DFT results

## gas-phase reaction MoOF4 → MoF4 + O
CCSD(T)//PBE0-D3(BJ) results
remark: not checked against measurements
ΔH$_{rxn}$ at 298 K: 575.0 kJ mol⁻¹

## a-HfO$_2$ with 6.7 F/nm², reaction Hf* + 4 F* + 4 SiH4(g) → Hf vacancy + HfH4(g) + 4 SiH3F(g) at a top Hf atom (originally bonded to 5 F and 1 O), 1.19 nm² surface cell
rev-vdW-DF2//r2SCAN+rVV10 results
remark: r2SCAN+rVV10 missed its lab check on which materials etch; one patch of a glass that a learned potential made; the surface is metastable, as it has a lower form
net reaction energy per atom removed: 8.42 eV

## carbon-depositing step CH$_2$C* → CH$_2$* + C* on silicon-terminated NiSi$_2$(111)
rev-vdW-DF2 results
remark: this method missed its lab check; the surface itself rearranges; a much lower path may exist
forward activation barrier from the adsorbed reactant: 2.50 eV

## electron-impact ion-pair formation from gas-phase P(CF$_3$)$_3$ producing P(CF$_3$)$_2$⁻ and CF$_3$⁺
PBE0-D3(BJ)//ωB97X-D3(BJ) results
remark: not checked against measurements
minimum energy thermochemically required for the reaction at 0 K: 9.19 eV